[r2SCAN+U] Cs₂CdNiF₆ (space group Fm-3m): F 2p orbital occupancy per atom = 5.8, VBM-referenced center of mass of the occupied F 2p partial DOS = -2.15 eV
[DFT-r2SCAN] V₃FeAs₄ (space group Pm): As 4p orbital occupancy per atom = 3.8, centre of gravity of the occupied As 4p states with respect to the Fermi energy = -3.67 eV
[DFT-r2SCAN] AgIn₂S₃Cl (space group R-3m): Ag 4d orbital occupancy per atom = 9.8, VBM-referenced center of mass of the occupied Ag 4d partial DOS = -2.71 eV, In 5s orbital occupancy per atom = 0.9, VBM-referenced center of mass of the occupied In 5s partial DOS = -5.91 eV, In 5p orbital occupancy per atom = 1.5, S 3p orbital occupancy per atom = 4.7
[DFT-r2SCAN] La₄RuPd₃ (space group Pmm2): La 5d orbital occupancy per atom = 2.1, centre of gravity of the occupied La 5d states with respect to the Fermi energy = -2.14 eV, La 4f orbital occupancy per atom = 0.2, centre of gravity of the occupied La 4f states with respect to the Fermi energy = -1.97 eV, Ru 4d orbital occupancy per atom = 7.4, centre of gravity of the occupied Ru 4d states with respect to the Fermi energy = -1.74 eV
[DFT-r2SCAN] CeNi₂Al₃ (space group P6/mmm): Ce 5d orbital occupancy per atom = 2.6, centre of gravity of the occupied Ce 5d states with respect to the Fermi energy = -2.23 eV, Ce 4f orbital occupancy per atom = 1.0, centre of gravity of the occupied Ce 4f states with respect to the Fermi energy = -0.54 eV, Ni 3d orbital occupancy per atom = 8.9, centre of gravity of the occupied Ni 3d states with respect to the Fermi energy = -1.92 eV
[DFT-r2SCAN] SrWO₄ (space group Cmc2₁): W 5d orbital occupancy per atom = 3.1, VBM-referenced center of mass of the occupied W 5d partial DOS = -4.22 eV, O 2p orbital occupancy per atom = 4.9, VBM-referenced center of mass of the occupied O 2p partial DOS = -2.28 eV
[DFT-r2SCAN] BaAg₂In₂ (space group I4/mmm): In 5p orbital occupancy per atom = 2.4, centre of gravity of the occupied In 5p states with respect to the Fermi energy = -2.40 eV
[DFT-r2SCAN] ScIr₂Al (space group Fm-3m): Sc 3d orbital occupancy per atom = 1.9, centre of gravity of the occupied Sc 3d states with respect to the Fermi energy = -3.50 eV, Ir 5d orbital occupancy per atom = 8.1, centre of gravity of the occupied Ir 5d states with respect to the Fermi energy = -3.50 eV, Al 3p orbital occupancy per atom = 2.3, centre of gravity of the occupied Al 3p states with respect to the Fermi energy = -4.41 eV